DFT results

Formula & Case & Theory & Average QTAIM atomic charge of Sr [e] & Average QTAIM atomic charge of Zr [e] & Average QTAIM atomic charge of W [e] & Average QTAIM atomic charge of O [e] \\
\hline
tetragonal polymorph of ZrO$_{2}$ (P42/nmc) with 6.25% of its cation sites taken by Sr and 6.25% by W & zero pressure, one Zr$_{28}$Sr$_{2}$W$_{2}$O$_{64}$ SQS & r²SCAN+rVV10 & 1.60 & 2.69 & 3.11 & -1.32 \\